Task: estimate the ωB97M-V//ωB97X-D3(BJ) result for the gas-phase dissociative ionization e⁻ + SiMe3(dmae) → SiMe2(dmae) + CH3⁺ + 2 e⁻ (dmae: 2-dimethylaminoethoxo) (remark: not checked against measurements).
Answer: thermochemical threshold at 0 K 13.76 eV

Q: What does PBE0-D3(BJ)//ωB97X-D3(BJ) give for the gas-phase ion-pair formation e⁻ + MoMeF3 → MoF3⁻ + CH3⁺ + e⁻ (remark: not checked against measurements; a ground state's spin is unsure)?
A: The thermochemical threshold at 0 K is 11.05 eV.

Q: What does CCSD(T)//ωB97X-D3(BJ) give for the process TeOF₄(g) + e⁻ → TeF₄(g) + O⁺(g) + 2e⁻ (remark: not checked against measurements)?
A: The thermochemical threshold at 0 K is 15.46 eV.

Task: estimate the ωB97M-V//ωB97X-D3(BJ) result for the gas-phase dissociative ionization e⁻ + InH3(PMe3) → InH3 + PMe3⁺ + 2 e⁻ (remark: not checked against measurements).
Answer: thermochemical threshold at 0 K 8.62 eV

Task: estimate the PBE0-D3(BJ)//ωB97X-D3(BJ) result for the gas-phase dissociative electron attachment e⁻ + Ru(EtCp)Me → Ru(EtCp) + CH3⁻ (remark: not checked against measurements).
Answer: thermochemical threshold at 0 K 3.01 eV

Task: estimate the ωB97M-V//ωB97X-D3(BJ) result for the gas-phase dissociative ionization e⁻ + BCl2(OSiMe3) → BCl2⁺ + OSiMe3 + 2 e⁻ (remark: not checked against measurements).
Answer: thermochemical threshold at 0 K 13.77 eV

Task: estimate the B2GP-PLYP-D3(BJ)//ωB97X-D3(BJ) result for the gas-phase ion-pair formation e⁻ + RuCp(CO) → Ru(CO)⁺ + Cp⁻ + e⁻ (remark: not checked against measurements).
Answer: thermochemical threshold at 0 K 9.59 eV

Task: estimate the B2GP-PLYP-D3(BJ)//ωB97X-D3(BJ) result for dissociative electron attachment to gas-phase MoO₂Cl₂(OH₂) yielding O⁻ and MoOCl₂(OH₂) (remark: not checked against measurements).
Answer: thermochemical threshold at 0 K 4.64 eV